Simulation summary

formula & system & functional & remark & result \\
\hline
a-InGaZnO$_{4}$ & O atom (bonded to 3 In and 1 Ga; 3.72 Å from the defect) at interstitial H (charge -1; as a hydroxyl; nearest metals In at 2.4 Å, Zn at 2.5 Å, Ga at 2.6 Å, Zn at 2.9 Å and In at 3.0 Å) & LAK on r²SCAN geometries & such values missed their lab check; a learned potential made the glass; the structure isn't a minimum in HSE06; it may ionize in a larger cell; metals trap two of the electrons, and in HSE06 such forms are almost never as stable as charge +1 & ¹⁷O quadrupole coupling C_Q (eQV_zz/h) -3.99 MHz \\
amorphous In-Ga-Zn-O (In:Ga:Zn = 1:3:2) & O atom (bonded to 1 Ga and 2 Zn at 1.83 to 1.95 Å), defect-free, melt-quenched sample 5 & LAK on r²SCAN geometries & such values missed their lab check; a learned potential made the glass & ¹⁷O quadrupole coupling C_Q (eQV_zz/h) 5.02 MHz \\
amorphous In-Ga mixed oxide with a molar In-to-Ga ratio of 1:2 & O atom (bonded to 3 Ga; 2.57 Å from the defect) at an O vacancy (charge 0; the missing O was bonded to 4 Ga; nearest metals Ga at 1.8 Å, Ga at 2.1 Å, Ga at 2.3 Å, Ga at 2.3 Å and Ga at 3.2 Å) & HSE06 on r²SCAN geometries & such values missed their lab check; a learned potential made the glass & ¹⁷O quadrupole coupling C_Q (eQV_zz/h) 6.44 MHz \\
amorphous In-Ga-Zn oxide (In:Ga:Zn = 4:1:1) & O atom (bonded to 3 In and 1 Ga; 2.63 Å from the defect) at interstitial H (charge +1; as a hydroxyl; nearest metals Zn at 2.4 Å, In at 2.5 Å, In at 2.6 Å, In at 2.7 Å and In at 2.7 Å) & HSE06 on r²SCAN geometries & such values missed their lab check; a learned potential made the glass & ¹⁷O quadrupole coupling C_Q (eQV_zz/h) 2.86 MHz \\
amorphous In-Ga-Zn-O (In:Ga:Zn = 4:2:3) & O atom (bonded to 1 In and 2 Ga; 2.58 Å from the defect) at interstitial H (charge +1; as a hydroxyl; nearest metals Ga at 2.5 Å, In at 2.5 Å, In at 2.6 Å, Ga at 2.7 Å and In at 2.8 Å) & LAK on r²SCAN geometries & such values missed their lab check; a learned potential made the glass & ¹⁷O quadrupole coupling C_Q (eQV_zz/h) 4.43 MHz \\
a-In$_{2}$O$_{3}$ & O atom (bonded to 4 In; 3.70 Å from the defect) at an O vacancy (charge 0; the missing O was bonded to 3 In; nearest metals In at 1.8 Å, In at 1.8 Å, In at 2.5 Å, In at 3.4 Å and In at 3.7 Å) & HSE06 on r²SCAN geometries & such values missed their lab check; a learned potential made the glass; the sign means little, as η is near 1 & ¹⁷O quadrupole coupling C_Q (eQV_zz/h) 2.05 MHz \\
amorphous In-Zn mixed oxide with a molar In-to-Zn ratio of 1:1 & O atom (bonded to 3 In and 1 Zn; 2.64 Å from the defect) at an O vacancy holding one H (charge -1; as H on metal; the missing O was bonded to 2 In and 1 Zn; nearest metals In at 1.9 Å, Zn at 2.1 Å, In at 2.2 Å, In at 3.2 Å and Zn at 3.6 Å) & HSE06 on r²SCAN geometries & such values missed their lab check; a learned potential made the glass; the structure isn't a minimum in HSE06; it may ionize in a larger cell; metals trap two of the electrons, and in HSE06 such forms are almost never as stable as charge +1 & ¹⁷O quadrupole coupling C_Q (eQV_zz/h) 2.30 MHz \\
amorphous In-Zn mixed oxide with a molar In-to-Zn ratio of 1:3 & O atom (bonded to 1 In and 3 Zn; 3.15 Å from the defect) at interstitial H (charge -1; as H on metal; nearest metals Zn at 1.7 Å, Zn at 1.7 Å, In at 2.6 Å, Zn at 2.8 Å and Zn at 3.0 Å) & HSE06 on r²SCAN geometries & such values missed their lab check; a learned potential made the glass; usually not the lowest form at this charge; includes a lasting rearrangement of the glass & ¹⁷O quadrupole coupling C_Q (eQV_zz/h) -2.08 MHz \\
amorphous In-Ga mixed oxide with a molar In-to-Ga ratio of 2:1 & O atom (bonded to 3 In and 1 Ga at 2.11 to 2.23 Å), defect-free, melt-quenched sample 1 & HSE06 on r²SCAN geometries & such values missed their lab check; a learned potential made the glass & ¹⁷O quadrupole coupling C_Q (eQV_zz/h) 1.64 MHz \\
amorphous In-Ga mixed oxide with a molar In-to-Ga ratio of 1:1 & O atom (bonded to 3 In; 3.31 Å from the defect) at interstitial H (charge +1; as a hydroxyl; nearest metals Ga at 2.4 Å, In at 2.7 Å, Ga at 2.8 Å, In at 2.9 Å and In at 3.1 Å) & DFT-r2SCAN & such values missed their lab check; a learned potential made the glass; includes a lasting rearrangement of the glass & ¹⁷O quadrupole coupling C_Q (eQV_zz/h) 3.86 MHz; EFG asymmetry parameter η 0.85 \\
amorphous In-Ga-Zn-O (In:Ga:Zn = 2:2:1) & O atom (bonded to 3 Ga; 3.52 Å from the defect) at interstitial H (charge -1; as H on metal; nearest metals In at 2.0 Å, Ga at 2.1 Å, In at 2.2 Å, Ga at 2.6 Å and Ga at 3.0 Å) & LAK on r²SCAN geometries & such values missed their lab check; a learned potential made the glass; usually not the lowest form at this charge & ¹⁷O quadrupole coupling C_Q (eQV_zz/h) 5.03 MHz \\